{"compound": "PbHfCSn", "space_group": "#25", "method": "LDA", "formation energy [eV per atom]": 0.39}
{"compound": "TiMoN2", "space_group": "#174", "system": "+3% biaxial strain parallel to (0001)", "method": "optB88-vdW", "calculated band gap [eV]": 0.00}
{"compound": "AlMn", "space_group": "#221", "method": "GGA-PBEsol", "remark": "not the ground state", "largest spin moment on one atom [μB]": 1.530, "measured": "AlMn (τ, P4/mmm): ordered moment 1.94 μB (for Mn)"}
{"compound": "Na2SnCSiO7", "space_group": "P21/m", "method": "GGA-PBE", "remark": "doubtful: it includes the strain energy of another functional's geometry", "formation energy [eV per atom]": -1.88}
{"compound": "Ba3ZrHf2O9", "space_group": "#123", "method": "MACE-MPA-0 (machine-learned potential)", "formation energy [eV per atom]": -3.48}
{"compound": "ordered Si0.5Ge2.5N4", "space_group": "#6", "system": "-1.2% biaxial strain parallel to (001)", "method": "GGA-PBEsol", "volume [Å³ per atom]": 12.0}
{"compound": "CaSnZnO3", "space_group": "P4mm", "system": "at 2 GPa", "method": "rev-vdW-DF2", "change in volume [%]": -5.214}
{"compound": "Nd2NiAs2", "space_group": "#194", "method": "GGA-PBE", "formation energy [eV per atom]": -1.22}
{"compound": "Co2SiO4", "space_group": "#227", "method": "AM05", "remark": "doubtful: it includes the strain energy of another functional's geometry", "formation energy [eV per atom]": -1.48, "measured": "Co2SiO4 (olivine, Pnma): formation enthalpy -1412 kJ/mol (298.15 K)"}
{"compound": "Cs5Sr2As3", "space_group": "I4/mmm", "system": "+0.75% biaxial strain in the (100) plane", "method": "PET-MAD-S 1.6 (machine-learned potential)", "volume [Å³ per atom]": 42.5}
{"compound": "ordered W0.375Mo0.625N", "space_group": "#12", "system": "ε_[001] = +1%, uniaxial", "method": "PET-OMat-S (machine-learned potential)", "energy relative to the unstrained cell [meV/atom]": 1.489, "uniaxial stress, positive in tension [GPa]": 4.494}
{"compound": "Ta3VO10", "space_group": "#38", "system": "shear strain of +1.5% between the [001] and [100] directions", "method": "GGA-PBEsol", "remark": "doubtful", "shortest distance from O to its first shell of neighbours [Å]": 1.685}